Simulation summary

When the (010) surface of TaCo in Cmcm (12.4 Å film) is calculated with HISS, the calculated band gap is 0.00 eV.

We ran r2SCAN+SOC on the (11$\bar{2}$0) facet of LaAu$_2$AgAl$_2$ in P$\bar{3}$m1 (11.0 Å film) (remark: doubtful: it includes the strain energy of another functional's geometry) and found that its surface formation energy is 1.15 J m-2.

When As substituting for P (4-fold site) in Sr2Cu4GeP3 in P-4m2 (1 in 12) is calculated with DFT-PBEsol, the substitution energy is 0.03 eV.

When the (11$\bar{2}$0) facet of ordered In$_{0.5}$Ga$_{0.5}$P in R$\bar{3}$m (4.0 Å film) is calculated with DFT-r2SCAN, the ionisation energy is 5.03 eV.

We ran DFT-r2SCAN on the (001) facet of spinel MnO$_2$ (6.0 Å film) (remark: not the ground state) and found that its ionisation energy is 6.24 eV.

When the (010) facet of MgSiPAs in Cc (8.3 Å film) is calculated with DFT-HSE06, the EA is 4.10 eV.

We ran TM on Rh$_7$Ga in Fm$\bar{3}$m and found that its DOS near E$_F$ (about ±0.4 eV) is 1.042 states/eV per atom.

We ran r2SCAN+D3(BJ)-ATM on substitutional Sc on the Sb site (Sc$_{\mathrm{Sb}}$) in famatinite-type Cu$_3$SbSe$_4$ (1 in 4) and found that its substitution energy is -3.43 eV.

We ran DFT-HSE06 on a film, in (100) orientation, of BaPdGe$_3$ (about 9 Å thick) and found that its workfunction is 3.77 eV.

When substitutional As on the Sb site (As$_{\mathrm{Sb}}$) in AgSbO$_3$ in C2/m (1 in 6) is calculated with DFT-r2SCAN, the substitution energy is 0.90 eV.

We ran optB88-vdW on a nanosheet of AsS$_2$ in C2 (2 layers) (remark: doubtful: the cells may differ in a second way, such as a distortion that only some of them made, so their differences needn't come from the stated change) and found that its ionisation energy is 5.77 eV.

When the (100) surface of KInTe2 in I4/mcm (4.3 Å film) is calculated with DFT-HSE06, the EA is 3.09 eV.

We ran DFT-HSE06 on Si substituting for Ga in Hf3Co3Ga in Cmcm (1 in 6) (remark: doubtful: it includes the strain energy of another functional's geometry) and found that its substitution energy is -0.42 eV.

When neutral S on the Cu site (S$_{\mathrm{Cu}}$) in ordered CuS$_{0.5}$Te$_{0.5}$ in I$\bar{4}$2d (32-atom cell, from the pure elements) is calculated with DFT-r2SCAN, the ΔE$_f$ is 1.17 eV.

We ran DFT-HSE06 on neutral Mg on the Si site (Mg$_{\mathrm{Si}}$) in Mg$_2$Si in P4/nmm (24-atom cell, Mg-rich) (remark: doubtful: it includes the strain energy of another functional's geometry) and found that its ΔE$_f$ is 1.24 eV.

When a neutral Al vacancy (next to 5 Al and 7 Ti) in Ti4NbAl5 in Cm (30-atom cell) is calculated with r2SCAN+D3(BJ)-ATM, the DOS near E$_F$ (about ±0.4 eV) is 0.782 states/eV per atom.

We ran DFT-HSE06 on substitutional B on the Al site (B$_{\mathrm{Al}}$) in In$_3$Ga$_3$Al$_2$N$_8$ in C222 (25% B) and found that its lattice parameter a is 9.142 angstrom, its unit-cell parameter b is 9.265 angstrom, its c lattice constant is 4.585 angstrom, its ⟨d⟩ from the doped site to its 4 NNs is 1.661 angstrom and its lattice volume change on a per-atom basis is -3.053 %.

When substitutional Pd on the Au site (Pd$_{\mathrm{Au}}$) (5-fold site) in La$_2$Au$_3$AgSi$_4$ in P$\bar{4}$m2 (1 in 12) is calculated with DFT-PBEsol, the DOS near E$_F$ (about ±0.4 eV) is 0.339 states/eV per atom.

When a (100) film of Ta3W2Mo (about 8 Å thick (on the ordered crystal's own axes)) is calculated with MS0, the DOS near E$_F$ (about ±0.2 eV) is 0.883 states/eV per atom.

We ran optPBE-vdW on Ti substituting for Pu (6-fold site) in Pu5Os3 in C2/c (1 in 20) and found that its DOS near E$_F$ (about ±0.4 eV) is 2.694 states/eV per atom, its spin polarization ratio near the Fermi energy is 73.38 %, its net magnetic moment of the simulation cell (spin only) is 90.92 μ_B and its largest local spin magnetic moment μ$_{spin}$ is 4.949 μ_B.

We ran DFT-HSE06 on substitutional Pb on the Nb site (Pb$_{\mathrm{Nb}}$) (14-fold site) in Ta$_4$Nb$_3$V in P4/mmm (1 in 12) and found that its substitution energy is -0.05 eV.

When InGaPAs in P$\bar{4}$m2 is calculated with r2SCAN+D3(BJ)-ATM, the calculated largest spacing between adjacent energy levels near the Fermi level is 0.932 eV and the calculated energy gap between occupied and unoccupied states is 0.932 eV.

When Sc$_4$In$_3$N$_7$ in Immm is calculated with DFT-PBEsol, the calculated largest spacing between adjacent energy levels near the Fermi level is 1.379 eV and the calculated energy gap between occupied and unoccupied states is 1.379 eV.

When Sr$_2$ScZrO$_6$ in C2/m is calculated with DFT-PBEsol, the DOS near E$_F$ (about ±0.4 eV) is 0.872 states/eV per atom.